First-principles data

We ran ωB97X-V on the gas-phase ligand exchange Ru(Me-amd)2(CO)2 + SiH2I2 → Ru(Me-amd)I(CO)2 + SiH2IN(C(CH3)(NCH3))(CH3) (Me-amd: N,N'-dimethylacetamidinate) and found that its Ru-I bond length in the first product (bond formed by the reaction) is 2.64 angstrom, its Mayer's bond order for the new ruthenium-iodine bond in the first-listed product is 0.97 and its Hirshfeld charge of Ru in the first product is 0.40 e.